Calculated properties

Hf$_{4}$MnFe$_{3}$(110) surface in P4/mmm, 8.8 Å slab / GGA-PBEsol / mean nearest-neighbour (NN) spacing: 2.607 angstrom / vertical distance between the film's topmost and bottommost nuclei: 6.678 angstrom / smallest interatomic separation: 2.541 angstrom
BaRhPt$_{2}$Ga$_{4}$(10$\bar{1}$0) surface in R$\bar{3}$m, 4.9 Å slab / r²SCAN / mean nearest-neighbour (NN) spacing: 2.567 angstrom / vertical distance between the film's topmost and bottommost nuclei: 5.181 angstrom / smallest interatomic separation: 2.404 angstrom
Ni3AgSn2Bi in Cm, (010) surface, 8.3 Å film / r²SCAN / mean nearest-neighbour (NN) spacing: 2.548 angstrom / vertical distance between the film's topmost and bottommost nuclei: 6.531 angstrom / smallest interatomic separation: 2.396 angstrom
Ir$_{2}$Rh(0001) surface in P$\bar{3}$m1, 6.6 Å slab / r²SCAN / mean nearest-neighbour (NN) spacing: 2.650 angstrom / vertical distance between the film's topmost and bottommost nuclei: 4.279 angstrom / smallest interatomic separation: 2.650 angstrom
TaRuCu$_{2}$(100) surface in I4/mmm, 3.6 Å slab / r²SCAN / mean nearest-neighbour (NN) spacing: 2.442 angstrom / vertical distance between the film's topmost and bottommost nuclei: 1.694 angstrom / smallest interatomic separation: 2.399 angstrom
Au$_{6}$In$_{2}$Sn(100) surface in C2/m, 4.3 Å slab / GGA-PBEsol / mean nearest-neighbour (NN) spacing: 2.782 angstrom / vertical distance between the film's topmost and bottommost nuclei: 3.811 angstrom / smallest interatomic separation: 2.751 angstrom
Au5Ag6Ga, (001) film, about 12 Å thick ({110} on the underlying tetragonal axes), with In for the outermost Ag / GGA-PBEsol / mean nearest-neighbour (NN) spacing: 2.820 angstrom / geometric thickness (center to center of the outermost atoms): 10.66 angstrom / first-neighbor distance from a substitutional site to the film's host atoms: 2.890 angstrom
PuBi in Fm-3m, (110) surface, 8.9 Å film / GGA-PBEsol (remark: not the ground state) / mean nearest-neighbour (NN) spacing: 3.137 angstrom / vertical distance between the film's topmost and bottommost nuclei: 7.090 angstrom / smallest interatomic separation: 3.104 angstrom
Ni2AgCuIn8 in P422, (110) surface, 9.3 Å film / r²SCAN / mean nearest-neighbour (NN) spacing: 2.704 angstrom / vertical distance between the film's topmost and bottommost nuclei: 9.064 angstrom / smallest interatomic separation: 2.653 angstrom
Rb$_{2}$CuTaS$_{4}$(100) surface in Fddd, 6.9 Å slab / r²SCAN / mean nearest-neighbour (NN) spacing: 2.497 angstrom / vertical distance between the film's topmost and bottommost nuclei: 5.992 angstrom / smallest interatomic separation: 2.139 angstrom
Ni$_{6}$In$_{2}$C(111) surface in Fm$\bar{3}$m, 8.6 Å slab / r²SCAN / mean nearest-neighbour (NN) spacing: 2.055 angstrom / vertical distance between the film's topmost and bottommost nuclei: 7.197 angstrom / smallest interatomic separation: 1.854 angstrom
AgRu in R-3m, (11-20) surface, 8.1 Å film / r²SCAN / mean nearest-neighbour (NN) spacing: 2.593 angstrom / vertical distance between the film's topmost and bottommost nuclei: 7.146 angstrom / smallest interatomic separation: 2.425 angstrom